First-principles data

crystal; theory; result
C_B(-1,0) C_B(1,1) C_N(0,0) C_N(1,0) O_N(0,-1) Be_B(0,-1) defect complex in hBN under (−1, −1)% strain; ΔSCF with r²SCAN (spin-purified singlet); zero-phonon line 2.515 eV
neutral OV center in 3C-SiC with a back C atom under (−0.6, −0.6, −2)% strain; our DFT code (r²SCAN); "zero-phonon line 1.364 eV; Huang-Rhys factor S 1.45; radiative lifetime 22.7 ns"
negatively charged NV defect in cubic SiC with germanium in the cap position and carbon in the back position at a strain of (−2%, −2%, +1.6%); ΔSCF r²SCAN; zero-phonon line 1.141 eV
−1 charge state of NV in diamond at a lattice strain of (+2, +2, +2)%; VASP (PBE, k-mesh); "zero-phonon line 1.561 eV; Huang-Rhys factor S 2.05; Stark dipole along z 2.19 D"